Simulation summary

Q: What does WC give for ZnLa in No. 221?
A: The bulk modulus is 54 GPa.